Simulation summary

Crystal & System & Theory & Remark & Result \\
\hline
pristine TiN (100) facet & surface Ti atom (bonded to 5 N, and to Cl of the adsorbate; 0.1 Å below the adsorbate-free surface's top heavy atom; one of 2 alike) beside intact adsorbed AlMeCl2, coverage 0.86 per nm² & r2SCAN on r2SCAN+rVV10 geometries & - & Bader charge of Ti (ground state) 1.82 e; Bader charge of Ti (with the core hole, counting its charge) 1.44 e \\
tetragonal perovskite O$_{3}$PbTi & point defect C$_{O}$, on the 2c site with 2 Ti neighbours at a mean 1.97 Å, with the pure elements as reservoirs & r2SCAN with HSE06 band edges & not checked against measurements & formation energy with Fermi level in mid gap 6.66 eV; most stable charge with Fermi level in mid gap 4 e \\
substitutional In on the Ta site in amorphous Ta$_{40}$W$_{35}$Si$_{25}$ & mean over sites & RPBE on r2SCAN geometries & not checked against measurements; a learned potential made the glass; only 2 sites gave a value & substitution energy (against bulk In and bulk Ta) 2.00 eV \\
alpha-quartz O$_{2}$Si & Cu$_{i}$-B$_{Si}$ pair, net spin 1 μB at charge -1 and 0 μB at charge -2, in a metastable form at charge -1 & HSE06 hybrid DFT & it has rearranged away from the named sites; one charge is never the lowest (negative U); such values missed their lab check & emission width at 0 K (electron capture at charge -1) 0.54 eV; emission width at 0 K (hole capture at charge -2) 0.53 eV \\